DFT results

1. CsAgTe [P1̄], (101̄)-oriented surface: r2SCAN+rVV10 surface energy 0.26 J/m2
2. CdSiP2 [Pca21], (320) surface: r2SCAN+rVV10 surface energy 0.92 J/m2
3. zirconium monosilicide (ZrSi) [I4₁/amd], (112)-oriented surface: DFT-r2SCAN surface energy 1.58 J/m2
4. LaTa₂O₆ [C2/m], (403̄)-oriented surface: DFT-r2SCAN surface energy 0.94 J/m2
5. K₂PtTe₃ [C2/m], (331̄)-oriented surface: r2SCAN+rVV10 (remark: perhaps lowered by a distortion) surface energy 0.33 J/m2
6. Na₄Pd₇Ga₆ [Im3̄m], (211)-oriented surface: DFT-r2SCAN surface energy 0.82 J/m2
7. CaTe₂O₅ [P2₁/c], (100)-oriented surface: DFT-r2SCAN surface energy 0.33 J/m2
8. Na2Ge2Se5 [Cmcm], (310) surface: r2SCAN+rVV10 surface energy 0.28 J/m2
9. NiAs-type NbS [P63/mmc], (10-11) surface: DFT-r2SCAN surface energy 0.97 J/m2
10. Hf3Ge [P42/n], (111) surface: DFT-r2SCAN surface energy 2.02 J/m2
11. Ni2Rh3Pt3 [Im-3m], (111) surface: DFT-r2SCAN surface energy 1.86 J/m2
12. Cs2GeCl4 [Pnma], (201) surface: r2SCAN+rVV10 surface energy 0.21 J/m2
13. CaBi₄Si₃O₁₃ [P6₃], (101̄0)-oriented surface: DFT-r2SCAN surface energy 0.79 J/m2
14. Ta₂NSe [R3̄m], (0001)-oriented surface: DFT-r2SCAN surface energy 0.05 J/m2
15. MnRh₄Ga₃ [Fd3̄m], (111)-oriented surface: DFT-r2SCAN surface energy 2.09 J/m2
16. Sc₃Rh₄Al [R3̄m], (011̄5)-oriented surface: DFT-r2SCAN surface energy 2.02 J/m2
17. Sm₅NiBi₂ [Pbam], (210)-oriented surface, without spin polarization: DFT-r2SCAN surface energy 0.92 J/m2
18. ScHf₂Ge₄VSe₁₂ [P3], (0001)-oriented surface: r2SCAN+rVV10 surface energy 0.15 J/m2
19. WSi₂N₄ [R3m], (112̄0)-oriented surface: r2SCAN+rVV10 surface energy 3.69 J/m2
20. Gd8Si4O19 [P21], (100) surface: DFT-r2SCAN surface energy 0.85 J/m2
21. Y₃SiTe₂ [C2/m], (100)-oriented surface: r2SCAN+rVV10 surface energy 0.41 J/m2
22. LaMn3Ti4O12 [Im-3], (110) surface: DFT-r2SCAN surface energy 1.34 J/m2
23. Hf₂AlGe [Amm2], (100)-oriented surface: DFT-PBEsol surface energy 1.99 J/m2
24. LiSrBiMoO₆ [P2₁/m], (201̄)-oriented surface: DFT-r2SCAN surface energy 0.33 J/m2